| formula | space group | functional | result |
|---|---|---|---|
| La2Co3RuAs4 | P-4m2, No. 115 | r2SCAN | ρλ figure of merit along the worst transport axis 55.5 ×10⁻¹⁶ Ω m² |
| ScPdIn2 | I4/mmm, No. 139 | r2SCAN | ρλ figure of merit along the worst transport axis 12.9 ×10⁻¹⁶ Ω m² |
| LuZnSn2 | P4/nmm | r2SCAN | ρλ figure of merit along the worst transport axis 20.1 ×10⁻¹⁶ Ω m² |
| Rh4Zn3Si | R-3m, No. 166 | r2SCAN | ρλ figure of merit along the worst transport axis 14.0 ×10⁻¹⁶ Ω m² |
| Ti4Ir5In | P4/mmm | r2SCAN | ρλ figure of merit along the worst transport axis 92.8 ×10⁻¹⁶ Ω m² |
| LaAg7Zn5 | Imm2 | r2SCAN | ρλ figure of merit along the worst transport axis 16.3 ×10⁻¹⁶ Ω m² |
| VNi6Zn | P4/mmm | r2SCAN | ρλ figure of merit along the worst transport axis 24.5 ×10⁻¹⁶ Ω m²; transport spin polarization -9 % |
| Cr3GaN | P21/m, No. 11 | r2SCAN | ρλ figure of merit along the worst transport axis 96.2 ×10⁻¹⁶ Ω m² |
| SnTeSe | Pnma, No. 62 | r2SCAN+rVV10 | ρλ figure of merit along the worst transport axis 564 ×10⁻¹⁶ Ω m² |
| Ag6Ga5 | C2/m, No. 12 | r2SCAN | ρλ figure of merit along the worst transport axis 19.1 ×10⁻¹⁶ Ω m² |
| Ti4Ta2Nb | P-1, No. 2 | r2SCAN | ρλ figure of merit along the worst transport axis 14.5 ×10⁻¹⁶ Ω m² |
| MnCr2AsO8 | Cmmm, No. 65 | r2SCAN+U | ρλ figure of merit along the worst transport axis 120 ×10⁻¹⁶ Ω m²; transport spin polarization 100 % |
| AgPdSe2 | R-3m, No. 166 | r2SCAN | ρλ figure of merit along the worst transport axis 18.0 ×10⁻¹⁶ Ω m² |
| Fe14NiIr | Cmmm | r2SCAN | ρλ figure of merit along the worst transport axis 13.1 ×10⁻¹⁶ Ω m²; transport spin polarization 54 % |
| Ti6CN2 | P42/mnm, No. 136 | r2SCAN | ρλ figure of merit along the worst transport axis 18.9 ×10⁻¹⁶ Ω m² |
| La6Si2PBr3 | C2/m, No. 12 | r2SCAN+rVV10 | ρλ figure of merit along the worst transport axis 43.5 ×10⁻¹⁶ Ω m² |